Computed values

According to HSE, Ba4MgZn3Ge4 (Imm2, orthorhombic) (remark: doubtful: it includes the strain energy of another functional's geometry) has an energy of mixing from BaZnGe and BaMgGe in the P63/mmc structure of 9.897 meV/atom.